First-principles data

According to r²SCAN+rVV10, the removal of one surface atom as SiCl4(g) on initially clean Si(111)-(2×2) adatom–rest-atom surface after adsorption of 15.6 Cl atoms per nm² (cell area 1.53 nm²) (remark: not checked against measurements; a rebuilt layer, which a real surface needn't reach; an upper bound) has a ΔE_removal at the most favorable site found, with any ligands drawn from the surface of 1.27 eV.